Mg₄GeSiO₈ (space group P3m1), -1.6% [0001] uniaxial strain
functional: rigid-ion Morse (force field)
energy relative to the unstrained cell: 2.438 meV/atom
uniaxial stress, positive in tension: -4.368 GPa

aluminum copper indium oxide AlCu₂InO₄ (space group P3̄m1), (0001) in-plane biaxial strain of -1.6%
functional: PBE+D3(BJ)
energy relative to the unstrained cell: 4.388 meV/atom
mean in-plane stress, positive in tension: -3.804 GPa

yttrium scandium nitride YSc₂N₃ (space group P3̄m1), (0001) in-plane biaxial strain of -2.4%
functional: DFT-PBE
energy relative to the unstrained cell: 20.33 meV/atom
mean in-plane stress, positive in tension: -10.99 GPa

titanium vanadium tungsten nitride TiV₂W₃N₆ (space group Imm2), +1.5% [001] uniaxial strain
functional: MACE-MPA-0 (machine-learned potential)
energy relative to the unstrained cell: 2.948 meV/atom
uniaxial stress, positive in tension: 6.505 GPa